Calculated properties

formula	symmetry	system	functional	remark	result
2H-MoSe2 (P63/mmc) with Ta on 12.5% of the Mo sites (2.0×10²¹ cm⁻³)	-	bulk layered crystal, periodic array of neutral dopants, at the undoped r2SCAN+rVV10 lattice, no spin-orbit coupling	r2SCAN on r2SCAN+rVV10 geometries	not checked against measurements	doped-to-undoped band velocity ratio at the Fermi surface, corrected for supercell band folding 1.01; unfolded-band spectral weight at k_F 86 %; relative Ta weight in the band's Fermi-surface states 6.8 %; projection of the pristine host band onto the atom the dopant replaces, at the Fermi surface 9.3 %
B4C	Cm	P_{i} defect	G₀W₀@r2SCAN + r2SCAN relaxation energies	a lower state may be missing; an unsure finite-size correction; the host's gap may be too narrow; not converged with the cell's size; not checked against measurements	(2+/3+) charge transition level above the VBM 0.49 eV